crystal, symmetry, functional, remark, lowest Γ-point phonon frequency excluding acoustic modes (imaginary reported as negative) [cm-1]
Al4Mn, I4/m, r²SCAN, doubtful, 201.6
IrReMoGe, F-43m, PET-OMat-S (machine-learned potential), -, 105.4
SnIn2Te, I-42d, GGA-PBEsol, -, 31.85
GaAlNi2Ca, I-4m2, MACE-MPA-0 (machine-learned potential), -, 123.1